| Compound | Symmetry | Case | Theory | Remark | Magnetization M [μB per atom] |
|---|---|---|---|---|---|
| SnVPtS6 | Cm | - | r2SCAN+rVV10 | - | 0.11 |
| (010) Pd₁₃Ni₂ surface | P1̄ | 12.6 Å film | r²SCAN | - | 0.46 |
| TiCo₂Si | - | slab cut parallel to the (110) plane, about 8 Å thick, with Rh for the outermost Co | PBEsol | doubtful | 0.16 |
| Ni5Al | - | (010) film, about 11 Å thick ({110} on the underlying cubic axes), with Co for the outermost Ni | PBEsol | - | 0.55 |
| (112̄0) Cs₂FeF₆ surface | P3̄m1 | 6.1 Å film | HSE06 | - | 0.44 |
| CoTeMoO6 | P21212 | - | HSE06 | not the ground state | 0.33 |
| Fe₅B₂Ga | I4/mcm | - | r²SCAN | - | 1.47 |
| CoPdNi₄ | Cmmm | - | r²SCAN | doubtful: the cell isn't fully relaxed | 0.90 |
| (101̄0) KCoCl₃ surface | P6₃/mmc | 17.7 Å film | vdW-DF2 | - | 0.60 |
| FeRh₂Al₈ | - | slab cut parallel to the (001) plane, about 11 Å thick (on the ordered crystal's own axes), with In for the outermost Al | PBEsol | doubtful | 0.03 |
| (100) FeCo₄ surface | I4/m | 9.4 Å film | r2SCAN+rVV10 | - | 2.13 |
| (101̄0) Ti₂CuAl₃ surface | P6₃/mmc | 13.3 Å film | PBEsol | - | 0.15 |
| (110) Mn₂Ag₂AlS₆ surface | C2/m | 9.7 Å film | HSEsol | - | 0.64 |
| (110) WCo₅Al₄ surface | P4/mmm | 3.9 Å film | PBEsol | - | 0.29 |
| TaMn₂Al | Fm3̄m | - | r²SCAN | - | 1.12 |
| (101̄0) TaCrGe surface | P6̄2m | 5.8 Å film | r²SCAN | - | 0.56 |
| CaCo2Sn2 | I4/mmm | (100) surface, 4.2 Å film | r²SCAN | - | 0.66 |
| ordered RhCoHgAl₀.₅Ga₀.₅ | P4̄m2 | - | SOGGA | - | 0.05 |
| CoNiCu₄ | P3m1 | - | HSE06 | - | 0.45 |
| Fe₆BSiGe | P6̄ | - | WC | - | 1.35 |
| BaCo₂Si₂ | - | slab cut parallel to the (101) plane, about 11 Å thick (on the ordered crystal's own axes), with As for the outermost Si | r²SCAN | - | 0.13 |
| AuCrTe2 | R-3m | (10-10) surface, 5.7 Å film | PBEsol | - | 0.85 |
| FeNi₅As | P4/mmm | - | mBEEF | - | 0.74 |
| (110) CoPd₃ surface | P4/mmm | 3.8 Å film | r²SCAN | - | 0.83 |